Computed values

When Sr<sub>Hf</sub> in polar orthorhombic HfO<sub>2</sub> (space group Pca2<sub>1</sub>) (q = -1, S = 1/2, approximately C1 symmetry) is calculated with r²SCAN on HSE06 geometries (remark: this charge is never the stable one; the electron may be partly the host's own), the net spin on all the Hf atoms is -0.02 electrons, the net spin on all the O atoms is 1.00 electrons and the net spin on all the Sr atoms is 0.02 electrons.